Calculated properties

r2SCAN+D4 gives ordered LiI$_{0.5}$Br$_{0.5}$ in R$\bar{3}$m a volume of 23.6 Å³/atom.
DFT-r2SCAN predicts that Ca3Rh2Cd4 in P-62m has an energy of formation of -0.34 eV/atom.
DFT-HSE06 gives CuLi$_{2}$BN$_{2}$ in I4/mmm a theoretical band gap of 2.05 eV.
DFT-r2SCAN predicts that CrB-type TaB has a net moment of 0.00 μB/atom.
DFT-r2SCAN gives TiBeNa$_{2}$S$_{4}$ in I$\bar{4}$ an energy of formation of -1.35 eV/atom.
DFT-r2SCAN gives ordered Sr$_{0.5}$Ca$_{0.5}$Rh$_{2}$ in F$\bar{4}$3m a phonon-limited resistivity at 300 K along the best direction in r2SCAN of 94.19 μΩ cm, a ratio of the highest to the lowest resistivity by direction in r2SCAN of 1, a phonon-limited resistivity at 77 K by Ziman's formula in r2SCAN of 19.80 μΩ cm, a rise of the phonon-limited resistivity with temperature at 300 K in r2SCAN of 0.344 % per K, a Drude lifetime of the electrons at 300 K in r2SCAN of 2.4 fs and a plasma energy in r2SCAN of 4.64 eV.
a learned potential, Reuss's bound at 300 K, on a structure that the potential relaxed and DFT didn't predicts that Zn$_{2}$BaGe$_{2}$O$_{7}$ in Cmcm has a Reuss bulk modulus at 300 K by a learned potential of 88.8 GPa.
DFT-r2SCAN gives η-Mn$_{3}$Mo$_{3}$C a density of 8.52 g/cm³, an energy above competing phases of 11 meV/atom, a cohesive energy of 4.93 eV/atom and a states at Fermi level of 0.52 per eV per atom.
DFT-HSE06 gives Ba2LaTaO6 in C2/m a theoretical least direct gap of 5.23 eV, a density of 7.12 g/cm³ and an energy above competing phases of -14 meV/atom.
DFT-HSE06 gives ZnSrSi in P6$_{3}$/mmc a net moment of 0.00 μB/atom.
DFT-r2SCAN gives Al$_{2}$Ga$_{4}$O$_{9}$ in C2/m a volume of 10.1 Å³/atom.
Boltzmann equation in r2SCAN+rVV10 gives KAgMgTe2 in I-4m2 a mean lattice thermal conductivity in r2SCAN with dispersion forces at 300 K of 0.73 W/(m K).
DFT-r2SCAN gives OsMg$_{3}$H$_{8}$ in C2 an energy above competing phases of 50 meV/atom.
DFT-HSE06 predicts that ThZrCN$_{4}$ in P$\bar{3}$m1 has a theoretical least direct gap of 2.99 eV.
PBEsol, quasi-harmonic to first order gives Sm$_{2}$O$_{2}$CN$_{2}$ in P$\bar{3}$m1 a mean linear thermal expansion from 300 to 1000 K by PBEsol of 8.9 10⁻⁶/K, a mean linear thermal expansion at 300 K by PBEsol of 7.9 10⁻⁶/K and a mean Grüneisen parameter at 300 K by PBEsol of 1.38.
DFT-r2SCAN predicts that SnPd$_{3}$Ni$_{3}$Te$_{2}$ in I4mm has a net moment of 0.00 μB/atom.